Calculated properties

| Formula | Symmetry | Method | Remark | Energy of formation [eV per atom] |
|---|---|---|---|---|
| Ge₇Si₅ | P3m1, trigonal | SCAN | doubtful: it includes the strain energy of another functional's geometry | 0.04 |
| strontium zirconium lead oxide Sr₂ZrPbO₆ | P4/mmm, tetragonal | AM05 | - | -2.48 |
| Mo₂S₃Te | P3m1, trigonal | MACE-MPA-0 (machine-learned potential) | doubtful: it includes the strain energy of another functional's geometry | -0.64 |
| SnSi₇C₅Ge₃ | Pm, monoclinic | DFT (LDA) | doubtful: it includes the strain energy of another functional's geometry | 0.40 |
| niobium cobalt nickel silicide Nb₂CoNiSi₂ | R3̄m, rhombohedral | TPSS | doubtful: it includes the strain energy of another functional's geometry | -0.10 |
| Pb2TeS | Cm | DFT-r2SCAN | - | -0.56 |
| WMoO4 | P-3m1 | DFT (LDA) | doubtful: it includes the strain energy of another functional's geometry | -2.28 |
| tungsten molybdenum telluride WMoTe₄ | P2₁/m, monoclinic | r2SCAN+D3(BJ) | - | -0.20 |